formula; space group; system; theory; remark; result
hexagonal In₈Co; #189; +0.75% biaxial strain in the (0001) plane; r²SCAN; -; "mean density of states in a window of roughly ±0.2 eV centred on EF 0.422 states/eV per atom; mean in-plane stress σ∥ (positive = tensile) 0.313 GPa"
orthorhombic Al₂B₂NAs₃; #38; on the lattice of Ga2B2NAs3; PBEsol; -; mean density of states in a window of roughly ±0.2 eV centred on EF 0.163 states/eV per atom
rhombohedral WNb₃Se₆; #146; -; r²SCAN; doubtful: the average over energy may be far from the value at the Fermi level itself, and can even change the other way; mean density of states in a window of roughly ±0.2 eV centred on EF 0.671 states/eV per atom
Zr4PtCu; I422; +2% biaxial strain in the (100) plane; HSE06; -; mean density of states in a window of roughly ±0.2 eV centred on EF 0.637 states/eV per atom
tetragonal Al₂Y₆CN; #123; -; LDA; -; mean density of states in a window of roughly ±0.2 eV centred on EF 0.325 states/eV per atom
NaCl-type gallium monotelluride; -; at 2 GPa; SCAN; -; "mean density of states in a window of roughly ±0.2 eV centred on EF 0.353 states/eV per atom; Fermi-surface average of vF 12.82 10⁵ m/s"
IrNi; I41/amd; -; HSE06; -; "mean density of states in a window of roughly ±0.2 eV centred on EF 0.712 states/eV per atom; Fermi-surface average of vF 4.653 10⁵ m/s; GH 142.4 GPa; Young's modulus (Voigt–Reuss–Hill average) 370.6 GPa; elastic stiffness constant C11 423.7 GPa; elastic stiffness constant C12 275.9 GPa"
Cu3Au-type SnNi₃; -; -1% biaxial strain in the (001) plane; HSE06; doubtful: the average over energy may be far from the value at the Fermi level itself, and can even change the other way; mean density of states in a window of roughly ±0.2 eV centred on EF 0.325 states/eV per atom